## elementary step cyclo[CH(SiI)CHCHCHCH]* → cyclo[CH(Si)CHCHCHCH]* + I* over Si-terminated RhSi(011) (MnP structure, lattice parameters b < a < c)
r2SCAN+rVV10//rev-vdW-DF2 results
remark: not checked against measurements
reaction energy E_rxn, non-interacting separate adsorbates: 0.44 eV